Calculated properties

| crystal | symmetry | case | method | result | measured |
|---|---|---|---|---|---|
| orthorhombic BaNiZn$_2$ | Cmcm, orthorhombic | - | r2SCAN+DMFT at 600 K with a fixed double counting, paramagnetic | paramagnet's gap by DMFT 0.0 eV; mass enhancement by DMFT 1.06; electronic heat capacity coefficient γ by DMFT, per formula unit 4.9 mJ/(mol K²); largest instantaneous local moment along one axis by DMFT 0.81 μB; paramagnet's largest lasting local moment along one axis by DMFT 0.03 μB | - |
| Fe4AlGe | C2/m | - | r2SCAN+DMFT at 600 K with a fixed double counting, paramagnetic | paramagnet's gap by DMFT 0.0 eV; largest instantaneous local moment along one axis by DMFT 2.26 μB; paramagnet's largest lasting local moment along one axis by DMFT 1.70 μB | - |
| tetragonal Hf$_4$N$_4$Ti | I4/m, tetragonal | double counting: fixed, bands: r2scan, kelvin: 600 | r2SCAN+DMFT at 600 K with a fixed double counting, paramagnetic | paramagnet's gap by DMFT 0.0 eV; mass enhancement by DMFT 1.10; electronic heat capacity coefficient γ by DMFT, per formula unit 12.4 mJ/(mol K²); largest instantaneous local moment along one axis by DMFT 1.528 μB | - |
| hexagonal CoNb$_3$S$_6$ | P6$_3$22, hexagonal | - | PBEsol+DMFT at 600 K with a fixed double counting, paramagnetic | paramagnet's gap by DMFT 0.0 eV; mass enhancement by DMFT 2.86; electronic heat capacity coefficient γ by DMFT, per formula unit 53.1 mJ/(mol K²); largest instantaneous local moment along one axis by DMFT 1.81 μB; paramagnet's largest lasting local moment along one axis by DMFT 1.43 μB | band gap 0 eV (metallic, no gap) |
| monoclinic Al$_4$Fe$_3$Mn$_2$ | C2/m, monoclinic | double counting: fixed, bands: r2scan, kelvin: 600 | r2SCAN+DMFT at 600 K with a fixed double counting, paramagnetic | paramagnet's gap by DMFT 0.0 eV; paramagnet's largest lasting local moment along one axis by DMFT 1.27 μB; largest instantaneous local moment along one axis by DMFT 2.40 μB | - |
| trigonal Mn$_3$NaTe$_6$ | P-3m1, trigonal | - | r2SCAN+DMFT at 600 K with a fixed double counting, paramagnetic | paramagnet's gap by DMFT 0.0 eV; largest instantaneous local moment along one axis by DMFT 3.70 μB; lasting local moment by DMFT 3.52 μB | - |
| tetragonal GaMn$_2$V | P4/mmm, tetragonal | - | PBEsol+DMFT at 600 K with a fixed double counting, paramagnetic | paramagnet's gap by DMFT 0.0 eV; mass enhancement by DMFT 3.50; electronic heat capacity coefficient γ by DMFT, per formula unit 67.7 mJ/(mol K²); largest instantaneous local moment along one axis by DMFT 2.58 μB; paramagnet's largest lasting local moment along one axis by DMFT 1.69 μB | - |
| hexagonal Fe$_3$SiZr$_2$ | P6$_3$/mmc, hexagonal | double counting: fixed, bands: pbesol, kelvin: 600 | PBEsol+DMFT at 600 K with a fixed double counting, paramagnetic | paramagnet's gap by DMFT 0.0 eV; mass enhancement by DMFT 2.51; electronic heat capacity coefficient γ by DMFT, per formula unit 96.2 mJ/(mol K²); paramagnet's largest lasting local moment along one axis by DMFT 1.05 μB; largest instantaneous local moment along one axis by DMFT 2.03 μB | - |